Calculated properties

When AlCNSi in P3m1 (+2.4% biaxial strain parallel to (0001), zero out-of-plane strain) is calculated with DFT (LDA), the energy relative to the unstrained structure is 20.27 meV/atom and the average of the two in-plane principal stresses (tension taken as positive) is 12.60 GPa. When S8SnTi2Zr in P2/m (-0.75% (001) biaxial strain) is calculated with r2SCAN+D3(BJ), the energy relative to the unstrained structure is 1.244 meV/atom and the average of the two in-plane principal stresses (tension taken as positive) is -1.273 GPa. We ran vdW-DF-cx on TaPtSe3Te in Cm (-3.6% biaxial strain in the (100) plane, other dimensions held) and found that its energy relative to the unstrained structure is 31.58 meV/atom and its average of the two in-plane principal stresses (tension taken as positive) is -6.561 GPa. We ran DFT-PBEsol on InLaO3 in P6_3/mmc (uniaxially strained by -3% along [11-20]) and found that its energy relative to the unstrained structure is 6.060 meV/atom and its uniaxial tensile stress (negative in compression) is -4.165 GPa. We ran DFT-r2SCAN on HfSnO4 in I-4m2 (+0.8% biaxial strain in the (110) plane) and found that its energy relative to the unstrained structure is 0.937 meV/atom and its average of the two in-plane principal stresses (tension taken as positive) is 1.521 GPa. We ran MS-PBEl on cristobalite-type AlO4P in I-4 (-3% biaxial strain parallel to (001), zero out-of-plane strain) and found that its energy relative to the unstrained structure is 5.330 meV/atom and its average of the two in-plane principal stresses (tension taken as positive) is -1.361 GPa. When CF2N2Sr2 in P-3m1 (uniaxially strained by -1% along [1-100]) is calculated with SevenNet-l3i5 (machine-learned potential), the energy relative to the unstrained structure is 0.351 meV/atom and the uniaxial tensile stress (negative in compression) is -0.642 GPa. When BGa3P4 in P-4m2 (+2.25% biaxial strain parallel to (001), zero out-of-plane strain) is calculated with MACE-MPA-0+D3(BJ) (machine-learned potential), the energy relative to the unstrained structure is 10.40 meV/atom and the average of the two in-plane principal stresses (tension taken as positive) is 3.985 GPa.